Computed values

| Formula | Symmetry | Case | Theory | Remark | Electron affinity [eV] | experiment |
|---|---|---|---|---|---|---|
| monoclinic Al₂O₃(010) surface | C2/c | 11.5 Å thick film | DFT (LDA) | - | 3.6 | Al2O3 (phase not stated): electron affinity = 1.92 eV |
| orthorhombic CsK₂CdF₅(010) surface | Immm | 9.6 Å thick film | HSEsol | - | 2.7 | - |
| AlBN2 | P-4m2 | (100) surface, 4.2 Å film | DFT-r2SCAN | - | 3.9 | - |
| ThCuAsO | P4/nmm | (100) surface, 7.9 Å film | DFT-HSE06 | - | 2.8 | - |
| SiSSe | P21/c | sheet, 2 layers | HISS | - | 2.9 | - |
| trigonal HgZn₂S₃(112̄0) surface | P3m1 | 5.8 Å thick film | DFT-HSE06 | - | 3.7 | - |
| orthorhombic Hg₂SeTe(010) surface | Pmn2₁ | 9.0 Å thick film | DFT-HSE06 | - | 4.3 | - |
| hexagonal KVSe₂(112̄0) surface | P6₃/mmc | 5.2 Å thick film | DFT-PBEsol | doubtful: the cells may differ in a second way, such as a distortion that only some of them made, so their differences needn't come from the stated change | 3.5 | - |
| monoclinic SrAgVTe₃(010) surface | P2₁/m | 8.4 Å thick film | DFT-r2SCAN | - | 4.3 | - |
| monoclinic W₃MoS₈ | Pm | 2D sheet, 1 monolayer | DFT (LDA) | - | 4.2 | - |
| monoclinic CdSbP(100) surface | C2 | 8.8 Å thick film | DFT-r2SCAN | - | 4.2 | - |
| orthorhombic ZnSiO₃(010) surface | Pnc2 | 3.6 Å thick film | DFT-PBEsol | - | 3.9 | - |
| orthorhombic NaP(001) surface | P2₁2₁2₁ | 10.0 Å thick film | DFT-r2SCAN | - | 1.2 | - |
| SnZnO2 | P-1 | (001) surface, 4.4 Å film | DFT-HSE06 | - | 2.7 | - |
| InAl2NP2 | I-4m2 | (100) surface, 7.5 Å film | r²SCAN+SOC | - | 4.0 | - |
| trigonal ZnRe₂O₈ | P3̄m1 | 2D sheet, thickness of 2 layers | HSE06+D3(BJ) | - | 4.6 | - |